DFT results

[r²SCAN+rVV10 with HSE06 band edges] I4/mmm Sr2TiO4(110) on R-3c Al2O3(01-12): band offset VBM(Sr2TiO4) − VBM(Al2O3) = 0.794 eV, band offset CBM(Sr2TiO4) − CBM(Al2O3) = -3.87 eV
[r²SCAN+rVV10 with HSE06 band edges] InP(100) covered by Sr2Nb2O7(010): band offset VBM(Sr2Nb2O7) − VBM(InP) = -3.18 eV, band offset CBM(Sr2Nb2O7) − CBM(InP) = -0.509 eV
[r²SCAN+rVV10 with HSE06 band edges] P-4m2 HgCdTe2(100) [zincblende (110)] on F-43m CdTe(110), fit 2: band offset VBM(HgCdTe2) − VBM(CdTe) = 0.218 eV, band offset CBM(HgCdTe2) − CBM(CdTe) = -0.641 eV
[r²SCAN+rVV10 with HSE06 band edges] I4/mmm Th2N2Te(101) on F-43m GaAs(110), fit 2: band offset VBM(Th2N2Te) − VBM(GaAs) = 0.458 eV, band offset CBM(Th2N2Te) − CBM(GaAs) = 1.20 eV
[r²SCAN+rVV10 with HSE06 band edges] MgO2H2(0001) covered by BiOF(001): band offset VBM(BiOF) − VBM(MgO2H2) = -1.27 eV, band offset CBM(BiOF) − CBM(MgO2H2) = -3.61 eV
[r²SCAN+rVV10 with HSE06 band edges] BeTe(110) covered by CaNb2O4(100): band offset VBM(CaNb2O4) − VBM(BeTe) = 1.15 eV, band offset CBM(CaNb2O4) − CBM(BeTe) = 0.859 eV
[r²SCAN+rVV10 with HSE06 band edges] MgGeN2(010) covered by Bi2GeO5(100): band offset VBM(Bi2GeO5) − VBM(MgGeN2) = -0.598 eV, band offset CBM(Bi2GeO5) − CBM(MgGeN2) = -1.23 eV
[r²SCAN+rVV10 with HSE06 band edges] P-3m1 SnS2(0001) on P63/mmc BN(0001): band offset VBM(SnS2) − VBM(BN) = -0.601 eV, band offset CBM(SnS2) − CBM(BN) = -3.83 eV
[r²SCAN+rVV10 with HSE06 band edges] monoclinic HfZrO4(10-2) [ferroelectric hafnia (210)] covered by hexagonal GaN(11-20): band offset VBM(GaN) − VBM(HfZrO4) = 1.75 eV, band offset CBM(GaN) − CBM(HfZrO4) = -0.768 eV
[r²SCAN+rVV10 with HSE06 band edges] CuInSe2(110) covered by LiAlGe(110): band offset VBM(LiAlGe) − VBM(CuInSe2) = 1.17 eV, band offset CBM(LiAlGe) − CBM(CuInSe2) = 0.749 eV
[r²SCAN+rVV10 with HSE06 band edges] P63/mmc SrIn2P2(0001) on R-3m RbYS2(0001), fit 2: band offset VBM(SrIn2P2) − VBM(RbYS2) = 0.0365 eV, band offset CBM(SrIn2P2) − CBM(RbYS2) = -2.18 eV
[r²SCAN+rVV10 with HSE06 band edges] Ca4Al6O13(100) covered by SnO(001): band offset VBM(SnO) − VBM(Ca4Al6O13) = 2.94 eV, band offset CBM(SnO) − CBM(Ca4Al6O13) = -2.41 eV
[r²SCAN+rVV10 with HSE06 band edges] CuGaSe2(110) covered by YNiBi(110): band offset VBM(YNiBi) − VBM(CuGaSe2) = 0.757 eV, band offset CBM(YNiBi) − CBM(CuGaSe2) = -0.387 eV
[r²SCAN+rVV10 with HSE06 band edges] I4/mcm CsN3(112) on P63/mmc MoTe2(0001): band offset VBM(CsN3) − VBM(MoTe2) = -0.750 eV, band offset CBM(CsN3) − CBM(MoTe2) = 3.44 eV
[r²SCAN+rVV10 with HSE06 band edges] CaMoO4(001) covered by SrMoO4(001): band offset VBM(SrMoO4) − VBM(CaMoO4) = -0.181 eV, band offset CBM(SrMoO4) − CBM(CaMoO4) = 0.181 eV
[r²SCAN+rVV10 with HSE06 band edges] BeSe(110) covered by SrZn2As2(0001): band offset VBM(SrZn2As2) − VBM(BeSe) = 1.41 eV, band offset CBM(SrZn2As2) − CBM(BeSe) = -0.843 eV
[r²SCAN+rVV10 with HSE06 band edges] Si(110) covered by MgSiN2(010): band offset VBM(MgSiN2) − VBM(Si) = -2.61 eV, band offset CBM(MgSiN2) − CBM(Si) = 1.87 eV
[r²SCAN+rVV10 with HSE06 band edges] SnO2(110) covered by Mg2Sn(110): band offset VBM(Mg2Sn) − VBM(SnO2) = 3.85 eV, band offset CBM(Mg2Sn) − CBM(SnO2) = 1.04 eV
[r²SCAN+rVV10 with HSE06 band edges] RbMnF3(100) covered by CrN(100): band offset VBM(CrN) − VBM(RbMnF3) = 2.32 eV, band offset CBM(CrN) − CBM(RbMnF3) = -1.55 eV
[r²SCAN+rVV10 with HSE06 band edges] Sr3Ti2O7(001) covered by Ba3Nb2O8(01-12): band offset VBM(Ba3Nb2O8) − VBM(Sr3Ti2O7) = -1.92 eV, band offset CBM(Ba3Nb2O8) − CBM(Sr3Ti2O7) = 0.818 eV
[r²SCAN+rVV10 with HSE06 band edges] K2PdCl4(111) covered by BaO(100): band offset VBM(BaO) − VBM(K2PdCl4) = 1.76 eV, band offset CBM(BaO) − CBM(K2PdCl4) = 1.94 eV
[r²SCAN+rVV10 with HSE06 band edges] hexagonal Si3N4(10-10) covered by PrOI(001) (remark: 4f levels left out): band offset VBM(PrOI) − VBM(Si3N4) = -0.629 eV, band offset CBM(PrOI) − CBM(Si3N4) = -2.10 eV
[r²SCAN+rVV10 with HSE06 band edges] P-4m2 InGaSb2(100) [zincblende (110)] on F-43m GaAs(110): band offset VBM(InGaSb2) − VBM(GaAs) = 0.105 eV, band offset CBM(InGaSb2) − CBM(GaAs) = -1.09 eV
[r²SCAN+rVV10 with HSE06 band edges] F-43m BeSe(110) on P-4m2 HgCdTe2(112) [zincblende (110)]: band offset VBM(BeSe) − VBM(HgCdTe2) = -1.00 eV, band offset CBM(BeSe) − CBM(HgCdTe2) = 1.90 eV